CuGe₂Zn₃O₆ [P4mm], under 3 GPa / rev-vdW-DF2 / relative volume variation -4.625 %
Li₈PbO₆ [R3̄], under biaxial strain of -2% in the (112̄0) plane / PBEsol / electron effective mass m* 0.70 mₑ
Pd4GeSi3 [Pm] / PET-OMat-S (machine-learned potential) / enthalpy of formation -0.50 eV per atom
Ga₅AlN₆ [P31m] / vdW-DF-cx (remark: doubtful: it includes the strain energy of another functional's geometry) / enthalpy of formation -0.90 eV per atom